{"compound": "V_Al at the Al/Cu-terminated C2/m CuAl(001) surface", "system": "ideally cut from the bulk at the most stable terminating plane, unit-cell β of 125°", "method": "r2SCAN", "remark": "not checked against measurements; its lowest form is Cu vacancy plus Cu on Al's site; a lower path may exist", "imaginary frequency at the top of the migration barrier across [0-10], given as a positive number [THz]": 1.7}
{"compound": "gaseous LaF3", "system": "name: lanthanum trifluoride", "method": "B2GP-PLYP-D3(BJ)//ωB97X-D3(BJ)", "remark": "not checked against measurements", "electron affinity (vertical) [eV]": 0.76, "electron affinity E(optimized neutral) − E(optimized anion) [eV]": 0.85, "vertical electron detachment energy of the anion [eV]": 1.04}
{"compound": "intermediate in the gas-phase ligand metathesis YCl3 + BH3 → YHCl2 + BH2Cl", "system": "singlet, both breaking and forming bonds present", "method": "r²SCAN-D4//ωB97X-D3(BJ)", "remark": "not checked against measurements", "H_rel (298 K, separated reactants as zero) [kJ/mol]": -126.4}
{"compound": "monoclinic HfO2", "system": "Br on the O site (BrO), oxygen site having 3 hafnium neighbours, mean distance 2.08 Å, excess of spin-up over spin-down worth 1 μB at charge +2 and 0 μB at charge +1", "method": "HSE06", "remark": "it has rearranged away from the named sites; one charge is never the lowest (negative U); from an extrapolated curve; such values missed their lab check", "Franck–Condon relaxation energy in charge state +2 after a vertical transition from charge state +1 [eV]": 1.14, "dimensionless Huang–Rhys coupling constant S for the defect relaxing in charge state +2 from its charge +1 geometry": 43}
{"compound": "a-InGaZnO4 cooled at a rate of 270 × 10¹² K/s", "system": "Zn atom (with a share of the trapped electrons; neighbours O at 1.85, 2.08 and 2.13 Å; nearest metal In at 2.53 Å; 4.87 Å from the defect) at interstitial H (charge -1; as a hydroxyl; nearest metals Zn at 2.1 Å, Ga at 2.3 Å, Ga at 2.5 Å, In at 2.9 Å and In at 3.2 Å)", "method": "HSE06 ΔSCF on r²SCAN geometries", "remark": "not checked against measurements; a learned potential made the glass; metals trap two of the electrons, and in HSE06 such forms are almost never as stable as charge +1; includes a lasting rearrangement of the glass; without the cell's charged background, about 0.2 eV higher per unit of positive charge", "Zn 2p XPS binding energy shift vs. the mean over Zn atoms in the defect-free film [eV]": 0.36}
{"compound": "the gas-phase dissociative ionization e⁻ + SiH3(NH2) → SiH3⁺ + NH2 + 2 e⁻", "method": "CCSD(T)//ωB97X-D3(BJ)", "remark": "not checked against measurements", "thermochemical threshold at 0 K [eV]": 12.43}
{"compound": "orthorhombic Sb2Se3", "space_group": "Pnma", "system": "As on Sb's site, on the 4c site with 5 Se neighbours at a mean 2.84 Å", "method": "r²SCAN+rVV10", "nearest-neighbour As–Se distance, charge state +2 [angstrom]": 2.39, "As off-site displacement, q = +2 [angstrom]": 0.43, "nearest-neighbour As–Se distance, charge state -2 [angstrom]": 2.41, "As off-site displacement, q = -2 [angstrom]": 0.86}
{"compound": "gaseous MoSCl4", "system": "name: tetrachlorosulfidomolybdenum", "method": "r²SCAN-D4//ωB97X-D3(BJ)", "remark": "not checked against measurements", "IE_v [eV]": 10.12, "adiabatic ionisation potential (AIP) for forming the rearranged cation [eV]": 9.06, "electron affinity (vertical) [eV]": 3.51, "electron affinity E(optimized neutral) − E(optimized anion) [eV]": 3.81, "vertical electron detachment energy of the anion [eV]": 3.84}
{"compound": "surface decomposition of Si2H6* to SiH3SiH2* + H* on the Si termination of tetragonal-phase WSi2(112)", "method": "rev-vdW-DF2", "breaking Si-H bond distance at the TS [angstrom]": 1.60, "TS imaginary mode frequency with a frozen slab (absolute value) [cm⁻¹]": 185, "net Bader charge on the adsorbate in the activated complex [e]": -0.19, "ZPE(TS) − ZPE(reactant state) [eV]": -0.09}
{"compound": "a-In–Ga–Zn–O with cation ratio In:Ga:Zn = 2:1:3", "system": "In atom (bonded to 5 O at 2.09 to 2.18 Å) (the higher in coupling of 2 such), undefected host, quenched structure no. 2", "method": "LAK on r²SCAN geometries", "remark": "such values missed their lab check, which had only other elements; a learned potential made the glass", "¹¹⁵In NMR quadrupolar coupling parameter C_Q [MHz]": 209}
{"compound": "TiSi2", "space_group": "Fddd", "system": "free-standing (001) nanofilm (thickness 1.7 nm), short axis a, long axis c, 8 layers of atoms, ordered F adsorption on the top surface only, areal density 5.1 at./nm², temperature 300 K, transport direction [1-10]", "method": "PBEsol on rescaled r²SCAN geometries", "remark": "not checked against measurements", "ballistic conductance per unit width for a Fermi level shift of -0.2 eV [G₀/nm]": 10.8, "ballistic conductance per unit width for a Fermi level shift of -0.1 eV [G₀/nm]": 9.84, "ballistic conductance per unit width for a Fermi level shift of +0.1 eV [G₀/nm]": 9.37, "ballistic conductance per unit width for a Fermi level shift of +0.2 eV [G₀/nm]": 9.64}
{"compound": "H-covered Si(001)-(2×1) having one Sn atom as the nearest non-bonded neighbour of the reaction site among equivalent top-layer sites", "system": "reaction H* + H* → H2(g) (recombinative desorption) at neighbouring atoms of two dimers in one row (Si-H and Si-H), lateral cell area of 2.36 nm²", "method": "transition-state theory on rev-vdW-DF2//r²SCAN+rVV10", "remark": "r2SCAN+rVV10 missed its lab check on barriers", "log₁₀ of the first-order rate constant for barrier crossing at 400 °C, in s⁻¹": -1.1, "log₁₀ of the first-order rate constant for barrier crossing at 600 °C, in s⁻¹": 2.4, "log₁₀ of the first-order rate constant for barrier crossing at 800 °C, in s⁻¹": 4.6, "log₁₀ of the first-order rate constant for barrier crossing at 1000 °C, in s⁻¹": 6.1}